Calculated properties

BiSc2TeO8 (space group Cmmm, No. 65) by r2SCAN (remark: metallic, and in good metals electrons carry most of the heat) -> bulk-to-shear modulus ratio 2.09, longitudinal speed of sound 6.80 km/s, transverse sound velocity 3.68 km/s, mean acoustic wave velocity 4.10 km/s, Debye characteristic temperature 525 K, minimum lattice contribution to the thermal conductivity 1.5 W/(m·K)
HfTaCr (space group Imma, No. 74) by r2SCAN (remark: metallic, and in good metals electrons carry most of the heat) -> bulk-to-shear modulus ratio 2.59, longitudinal speed of sound 3.90 km/s, transverse sound velocity 1.97 km/s, mean acoustic wave velocity 2.21 km/s, Debye characteristic temperature 251 K, minimum lattice contribution to the thermal conductivity 0.64 W/(m·K)
CaFe3F9 (space group P2_1/m, No. 11) by r²SCAN+U -> bulk-to-shear modulus ratio 2.34, longitudinal speed of sound 5.41 km/s, transverse sound velocity 2.82 km/s, mean acoustic wave velocity 3.16 km/s, Debye characteristic temperature 402 K, minimum lattice contribution to the thermal conductivity 1.1 W/(m·K)
Ba2GaSe4 (space group P21/c) by r²SCAN+rVV10 -> bulk-to-shear modulus ratio 2.14, longitudinal speed of sound 3.35 km/s, transverse sound velocity 1.80 km/s, mean acoustic wave velocity 2.01 km/s, Debye characteristic temperature 192 K, minimum lattice contribution to the thermal conductivity 0.40 W/(m·K)
C5H6Br2S5 (space group P-1, No. 2) by r²SCAN+rVV10 -> bulk-to-shear modulus ratio 1.82, longitudinal speed of sound 2.77 km/s, transverse sound velocity 1.56 km/s, mean acoustic wave velocity 1.74 km/s, Debye characteristic temperature 207 K, minimum lattice contribution to the thermal conductivity 0.53 W/(m·K)
jeremejevite Al6(BO3)5F3 by r2SCAN -> bulk-to-shear modulus ratio 1.55, longitudinal speed of sound 9.62 km/s, transverse sound velocity 5.66 km/s, mean acoustic wave velocity 6.27 km/s, Debye characteristic temperature 900 K, minimum lattice contribution to the thermal conductivity 2.7 W/(m·K)
V2CuZn (space group Pmma, No. 51) by r2SCAN (remark: metallic, and in good metals electrons carry most of the heat) -> bulk-to-shear modulus ratio 2.67, longitudinal speed of sound 5.71 km/s, transverse sound velocity 2.85 km/s, mean acoustic wave velocity 3.20 km/s, Debye characteristic temperature 406 K, minimum lattice contribution to the thermal conductivity 1.2 W/(m·K)
CaPdSn (space group Pnma, No. 62) by r2SCAN (remark: metallic, and in good metals electrons carry most of the heat) -> bulk-to-shear modulus ratio 2.80, longitudinal speed of sound 4.09 km/s, transverse sound velocity 2.01 km/s, mean acoustic wave velocity 2.26 km/s, Debye characteristic temperature 238 K, minimum lattice contribution to the thermal conductivity 0.56 W/(m·K)